Cu₅Te₄ (space group P3m1, no. 156) by DFT (r2SCAN) → crystal density 6.70 g/cm³, formation energy with respect to competing phases 77 meV atom⁻¹, crystal binding energy relative to isolated atoms 3.18 eV per atom, DOS at E_F 0.25 per eV per atom
In7Se2S7 (space group C2/m) by r²SCAN+rVV10 → crystal density 5.40 g/cm³, crystal binding energy relative to isolated atoms 3.52 eV per atom, DOS at E_F 0.214 per eV per atom
CoMnB₂ (space group Pmn2₁, no. 31) by DFT (PBEsol) → crystal density 7.21 g/cm³, DOS at E_F 0.47 per eV per atom
ordered InAs₀.₂₅P₀.₇₅ (space group P4̄3m, no. 215) by r²SCAN+rVV10 → crystal density 4.98 g/cm³, formation energy with respect to competing phases 4 meV atom⁻¹, crystal binding energy relative to isolated atoms 3.39 eV per atom
PbCa₂GeTe₄ (space group Cmmm, no. 65) by r²SCAN+rVV10 → crystal density 5.81 g/cm³, formation energy with respect to competing phases 36 meV atom⁻¹, crystal binding energy relative to isolated atoms 3.77 eV per atom
Al₄AgK₃O₈ (space group P2₁, no. 4) by r²SCAN+rVV10 → crystal density 3.47 g/cm³, formation energy with respect to competing phases 37 meV atom⁻¹, crystal binding energy relative to isolated atoms 5.39 eV per atom
Zn₃Li (space group R32, no. 155) by DFT (r2SCAN) → crystal density 5.81 g/cm³, crystal binding energy relative to isolated atoms 1.67 eV per atom, DOS at E_F 0.199 per eV per atom
AuCu3-type ScIn3 (space group Pm-3m) by DFT (r2SCAN) → crystal density 7.14 g/cm³, formation energy with respect to competing phases -18 meV atom⁻¹, crystal binding energy relative to isolated atoms 3.20 eV per atom, DOS at E_F 0.52 per eV per atom
ZrPb₆O₈ (space group P2₁/c, no. 14) by DFT (r2SCAN) → crystal density 8.20 g/cm³, formation energy with respect to competing phases 31 meV atom⁻¹, crystal binding energy relative to isolated atoms 4.74 eV per atom
SiC (carborundum) (space group Pbca, no. 61) by DFT (r2SCAN) → crystal density 3.09 g/cm³, crystal binding energy relative to isolated atoms 6.35 eV per atom; vs measured: SiC (carborundum): density = 3.17 g/cm³; SiC (phase not stated): cohesive energy = 1230 kJ/mol, or 6.374 eV per atom
PbGeO₃ (lead metagermanate) (space group R3̄, no. 148) by r²SCAN+rVV10 → crystal density 7.25 g/cm³, formation energy with respect to competing phases -16 meV atom⁻¹, crystal binding energy relative to isolated atoms 4.83 eV per atom; vs measured: PbGeO3 (phase not stated): density = 6.54 g/cm³ (single crystal)
Ag₂TiO₃ (silver metatitanate) (space group P1̄, no. 2) by r²SCAN+U → crystal density 6.42 g/cm³, formation energy with respect to competing phases 12 meV atom⁻¹